Calculations on a Zn atom (bonded to 4 O; 3.32 Å from the defect) at an O vacancy (charge +2; the missing O was bonded to 2 In and 2 Zn; nearest metals Zn at 1.9 Å, Zn at 2.3 Å, In at 2.3 Å, In at 3.0 Å and Zn at 3.3 Å) in low-density a-InGaZnO4 model with ρ = 4.75 g·cm⁻³ with HSE06 on r2SCAN geometries (remark: such values missed their lab check; a learned potential made the glass; the structure isn't a minimum in HSE06; includes a lasting rearrangement of the glass) yield a ⁶⁷Zn C_Q of 47.9 MHz.